Simulation summary

- tetragonal RhLaSiP [P4/nmm, no. 129]: PBEsol elastic constant C33 183.7 GPa, elastic constant C44 41.88 GPa, Poisson's ratio (Hill average) 0.273, longitudinal speed of sound in a polycrystal 5.398 km/s, transverse speed of sound in a polycrystal 3.017 km/s, elastic Debye temperature 372.5 K
- tetragonal CdSr2O3 [I4/mmm, no. 139]: vdW-DF-C09 elastic constant C33 221.2 GPa, elastic constant C44 52.63 GPa, Poisson's ratio (Hill average) 0.261, longitudinal speed of sound in a polycrystal 5.630 km/s, transverse speed of sound in a polycrystal 3.203 km/s, elastic Debye temperature 425.1 K